formula	symmetry	theory	remark	transverse elastic wave velocity in the polycrystal [km/s]	Debye temperature Θ$_D$ from the average sound velocity [K]
Mg$_3$HgTe$_2$Se$_2$	Amm2	SevenNet-0+D3(BJ) (machine-learned potential)	-	1.582	171.3
Al$_2$Cu$_2$SSe$_3$	C2	rVV10+U	-	2.591	308.4
GeHfO4	P21/c	GGA-PBEsol	-	3.715	556.1
GaAl$_2$EuSi	I4mm	HSE	-	1.806	223.9
AuLiS	Cmcm	GGA-PBEsol	-	1.175	147.6
V$_2$CN	P$\bar{6}$m2	GGA-PBEsol	-	4.501	696.7
Y$_4$S$_4$TeSe	C2/m	PET-OMat-S (machine-learned potential)	-	2.428	261.9
Y2RhGe	Amm2	HSE	-	2.127	253.5
AgNa$_3$K$_4$O$_4$	I$\bar{4}$2m	MACE-MPA-0 (machine-learned potential)	-	1.887	243.5
Pt$_4$VMnTa$_2$	Cmmm	PET-OMat-S (machine-learned potential)	-	2.570	343.6
Mo$_3$Fe$_3$Ge$_2$	R32	PET-OMat-S (machine-learned potential)	-	2.420	341.3
Zn$_3$CaO$_4$	Pm$\bar{3}$m	LDA	-	3.746	572.3
ZnHgCdSe$_3$	Cm	Stillinger-Weber (force field)	-	1.965	220.7
AgIrRu$_2$	Pmmm	GGA-PBEsol	-	3.026	412.9
PbCd2Te3	Cc	GGA-PBEsol	-	0.852	86.26
AlAgGeSeS$_3$	P1	GGA-PBEsol	-	2.267	267.8
In3GaTeSe3	Pm	GGA-PBEsol	doubtful: it relaxed to a cell whose proportions differ from the given one's by over 8%	1.805	201.5
Pd$_2$Co$_5$Mn	I4/mmm	GGA-PBEsol	-	3.184	463.6
Nb3Ru6InGa2	Immm	PET-OMAD-S (machine-learned potential)	-	3.246	439.0
NiCo$_7$Ti$_4$	P2/m	GGA-PBEsol	-	3.914	570.6
Zn$_2$Cd$_3$SeS$_3$Te	Cm	Stillinger-Weber (force field)	-	2.551	290.0
V3Mn6Al2Ga	Immm	SevenNet-0 (machine-learned potential)	-	2.199	321.4
Cu$_2$Pd$_2$Pt$_2$FeCr	C222	PET-OMat-S (machine-learned potential)	not the ground state	2.383	329.8
InAgSc	Amm2	GGA-PBEsol	-	2.365	288.6
Al$_2$SSe$_2$	Imm2	GGA-PBEsol	-	2.428	279.0
Ag$_2$CaSiS$_4$	I222	GGA-PBEsol	-	1.839	226.3
W$_2$CaSrO$_8$	I$\bar{4}$	MACE-MPA-0+D3(BJ) (machine-learned potential)	-	1.798	249.3
Ga$_2$Cd$_2$AuAgTe$_6$	P1	GGA-PBEsol	doubtful: it relaxed to a cell whose proportions differ from the given one's by over 8%	1.605	170.6
Rh$_3$CuSc$_2$Si$_4$	C222	PET-OMat-S (machine-learned potential)	-	3.106	415.9
ordered Mg$_{0.75}$Cd$_{0.25}$Se	P$\bar{4}$3m	GGA-PBEsol	-	1.964	220.4
Pb$_4$SrS$_5$	Immm	HSE	-	2.161	239.1
V4SnN2Se	P-6m2	GGA-PBEsol	-	2.619	378.9